Calculated properties

r²SCAN predicts that lithium hexafluoroaurate (R-3) has an electron band mass of 9.60 m₀.